Computed values

According to r²SCAN+rVV10, CuTaF8 [P-1] has an average volume per atom of 13.1 Å³ per atom. According to r2SCAN meta-GGA, Ca2MnCuZn2Si2 [Pmmn] has a shear modulus of 39 GPa and a Young's modulus of 98 GPa. At the r²SCAN+D4 level, W3Se2S14 [P1] shows a formation energy from the elements of -0.37 eV per atom. According to r2SCAN meta-GGA, the (2 1 0) facet of Mn4CoGe [P4_2/mmc] has a specific surface energy of 1.46 J m⁻². At the r2SCAN meta-GGA level, La3Mg4Sb5O21 [C2] shows an average volume per atom of 12.6 Å³ per atom. At the DFT (PBEsol) level, Co6PdPt [Fm-3m] shows a magnetic moment of 1.38 μB per atom. According to derived from the RPA on formation and cohesion (on r²SCAN's orbitals), AlVO3 [R-3] has a random-phase approximation (RPA) formation energy E_f normalized per O atom of -4.83 eV. At the r2SCAN meta-GGA level, Ca2TaCrC2N2 [P6_3/mmc] shows a volumetric mass density of 6.38 g/cc, an E_hull (compound itself excluded from the hull) of 121 meV atom⁻¹, a cohesive energy Ec of 5.79 eV per atom and an electronic density of states at the Fermi level N(EF) of 0.28 per eV per atom. At the r²SCAN+rVV10 level, Mn3In2Ga2Al2Te12 [Pmm2] shows a volumetric mass density of 5.16 g/cc, an E_hull (compound itself excluded from the hull) of 33 meV atom⁻¹ and a cohesive energy Ec of 3.28 eV per atom. At the r2SCAN meta-GGA level, K8Ag2MoS8 [Cc] shows a formation energy from the elements of -1.03 eV per atom. According to r2SCAN meta-GGA, Eu3Dy2Si3 [P4/mbm] has a formation energy from the elements of -0.64 eV per atom. At the r2SCAN meta-GGA level, BaLaYHfO6 [P2_1] shows a shear modulus of 76 GPa and a Young's modulus of 196 GPa.